{"compound": "orthorhombic Y2V2AlSb", "space_group": "Amm2, orthorhombic", "method": "PBEsol", "remark": "not the ground state", "net moment [μB/atom]": 0.54}